Simulation summary

## MgV4Co5 (P4/mmm)
PBEsol+DMFT results
largest lasting moment of a d shell in the paramagnet: 0.805 μB
largest instantaneous moment of a d shell: 1.949 μB
mass enhancement of the quasiparticles: 2.009

## Mg2GaVO6 (R3)
DFT-HSE06 results
mean electron mass: 1.41 m_e

## WIn2OF5 (I4mm)
PET-OMat-S (machine-learned potential) results
remark: without LO-TO splitting
top optical phonon: 855 cm-1

## C₄H₁₀F₄SiS₂ (P2₁/c)
r2SCAN+D3(BJ) results
energy of formation: -0.95 eV/atom

## Cr2B (I4/mcm), -1% uniaxial strain along [001]
DFT-r2SCAN results
lattice constant a: 5.121 Å
lattice constant c: 4.195 Å
density: 6.932 g/cm³
mean distance to the nearest neighbour: 2.152 Å
shortest distance from B to its first shell of neighbours: 2.098 Å
longest distance from B to its first shell of neighbours: 2.180 Å
experiment: unstrained Cr2B (CuAl2 type, I4/mcm): a = 5.18, c = 4.316 Å; unstrained Cr2B (tetragonal, I4/mcm): density 6.53 g/cm³

## AlNb₂Mo (Immm)
DFT-PBEsol results
bulk modulus: 180 GPa

## MnFe₂Ni (P4/mmm)
DFT-r2SCAN results
remark: doubtful
volume: 12.2 Å³/atom

## cubic caesium lead bromide (Pm3̄m), -4.5% uniaxial strain along [001]
GW (G0W0 from LDA) results
computed smallest direct gap: 2.060 eV

## Ge₆Si₃C (R3m)
PET-MAD-S 1.6 (machine-learned potential) results
remark: without LO-TO splitting
top optical phonon: 639 cm-1

## YCuGa (C2/m)
DFT-HSE06 results
density of states within about 0.2 eV of the Fermi level: 0.399 states/eV per atom
shear modulus (Hill average): 47.02 GPa
Young's modulus (Hill average): 118.2 GPa
Poisson's ratio (Hill average): 0.257
longitudinal speed of sound in a polycrystal: 4.737 km/s
transverse speed of sound in a polycrystal: 2.710 km/s

## Gd₂NiAl₄Si₂ (I4/mmm)
MS-B86bl results
net moment: 1.60 μB/atom

## CaCdOS (P6₃mc), +1% uniaxial strain along [0001]
MN12-SX results
computed band gap: 2.65 eV

## MnCu₂Zn (P4/mmm), -1% biaxial strain in the (001) plane
DFT-PBEsol results
volume: 12.1 Å³/atom

## Ba₂Si₃O₈ (dibarium trisilicate) (P2₁)
HSEsol+SOC results
mean electron mass: 0.45 m_e

## AgFeRh₄Al₂ (P4/mmm)
DFT-r2SCAN results
net moment: 0.60 μB/atom

## TaMo₃Te₈ (Imm2)
rev-vdW-DF2 results
volume: 25.5 Å³/atom

## V₂WNb₂ (R3̄m), on the lattice of V2WMn2
DFT-PBEsol results
bulk modulus: 442 GPa

## Cu₃In₂Sb (Amm2)
SevenNet-0 (machine-learned potential) results
energy of formation: 0.12 eV/atom

## IrCo₂Ni₂Al₅ (R3m)
HSEsol results
density of states within about 0.2 eV of the Fermi level: 0.192 states/eV per atom
spin polarisation near the Fermi level: 47.92 %
largest spin moment on one atom: 1.424 μB

## BaSr₂CaS₄ (Cmmm), -2% biaxial strain in the (001) plane
MS0 results
volume: 27.2 Å³/atom

## TaTi3C2V2 (Pmm2)
DFT-PBEsol results
energy of formation: 0.15 eV/atom

## CuNCO (P2₁/m)
rev-vdW-DF2 results
remark: doubtful: it relaxed to a cell whose proportions differ from the given one's by over 8%
computed smallest direct gap: 2.921 eV

## TiCo3Al5 (Imm2)
MS2 results
computed band gap: 0.00 eV

## Mn₂NiAu₃ (Cmmm), on the lattice of Mn2PdAu3
DFT-PBEsol results
mean distance to the nearest neighbour: 2.775 Å
mean distance from the Ni site to its 12 nearest neighbours: 2.784 Å